DFT results

NiMoO$_{4}$(110) surface in Cmcm, 14.1 Å thin film / DFT-PBEsol / magnetic moment 0.33 μ_B/atom
Y3Sn3Ge in Cmcm / DFT-PBEsol / N(E) within ~0.4 eV of E$_{F}$ 0.407 states/eV per atom
Ge$_{2}$SSe, sheet / EV93 / CBM depth below vacuum 2.64 eV
La$_{2}$YLuO$_{6}$ in P2$_{1}$/c, La$_{\mathrm{Y}}$[0], 40 atoms per supercell / DD-RSH-CAM / calculated largest E$_{g}$ near the Fermi energy 7.525 eV / calculated occupied-unoccupied gap 7.525 eV
YInGeS$_{4}$ in P2$_{1}$, In$_{\mathrm{Y}}$[0], supercell size: 28 atoms, reference: pure elements / DFT-HSE06 (remark: doubtful: it includes the strain energy of another functional's geometry) / E$_{form}$ 4.71 eV
Mn$_{3}$Ga$_{2}$Al$_{2}$, (100) film, ca. 8 Å thick, in the ordered crystal's own setting / DFT-PBEsol / magnetic moment 1.03 μ_B/atom
Cd3ZnS2Te2 in Pm, As substituting for S (next to 4 Cd), 1 in 8 / DFT (LDA) (remark: doubtful: it includes the strain energy of another functional's geometry) / substitution energy E$_{sub}$ 2.16 eV
AgBi$_{2}$Se$_{3}$Cl(010) surface in P2$_{1}$/m, 4.1 Å thin film / HISS / calculated bandgap energy 2.43 eV
Ni$_{4}$Ag$_{3}$In$_{3}$ in P$\bar{3}$m1, In$_{\mathrm{Ag}}$[0] (11-fold site), 30 atoms per supercell / DFT-HSE06 / N(E) within ~0.4 eV of E$_{F}$ 0.387 states/eV per atom
chalcopyrite CdSiAs$_{2}$, Fe$_{\mathrm{Si}}$, 10% Fe-doped / DFT-r2SCAN / lattice parameter a 5.909 angstrom / c lattice constant 11.00 angstrom / average bond length at the dopant site (4 nearest neighbors) 2.383 angstrom / change in average atomic volume 0.209 %
Mg5In6Ga in Immm, (001) surface, 6.7 Å film / N12 / work function Φ 3.70 eV
Ca3Pd2Au7 in C2/m, Sr substituting for Ca (20-fold site), 1 in 9 / PET-OMAD-S (machine-learned potential) / substitution energy E$_{sub}$ -0.16 eV